Simulation summary

Task: estimate the optB88-vdW//r2SCAN+rVV10 result for the reaction [C2H3O2]* + RuCp2 → C5H5* + [C2H3O2]Ru(C5H5) (RuCp2 = bis(cyclopentadienyl)ruthenium) at a full inhibitor layer of acetic acid (bound by AcOH + OH* → C2H3O2* + H2O; 3.4 per nm²) on amorphous SiO2 with 4.1 OH per 100 Å² of surface (1.45 nm² cell) (remark: not checked against measurements; one patch of a glass that a learned potential made; the separated products may be too high; the slab has a lower form).
Answer: reaction energy including product desorption, relative to the separated reactants 2.45 eV